Calculations on TiGe₂ (titanium digermanide) in Immm, No. 71 with DFT (PBE) yield a theoretical density of 6.536 g cm⁻³, a mean nearest-neighbour (NN) spacing of 2.766 Å, an a of 3.128 Å, a b lattice parameter of 3.554 Å, a unit cell dimension c of 8.827 Å and a mean Ge-site bond distance (CN = 12) of 2.874 Å. In the lab, TiGe2 (TiSi2 type, Fddd) shows a density of 6.69 g/cm³ (X-ray).
With DFT (PBEsol), we obtain for La₂CuTiO₆ in P4/mmm, No. 123 (at p = 6 GPa) an a of 3.811 Å, a unit cell dimension c of 7.892 Å, a theoretical density of 7.029 g cm⁻³, a mean nearest-neighbour (NN) spacing of 2.044 Å and a mean Cu-site bond distance (CN = 6) of 1.955 Å.